* As2 Ca1 Mg1 Sr1 (Cmc2$_{1}$, No. 36): HSE06 V/N 27 Å³/atom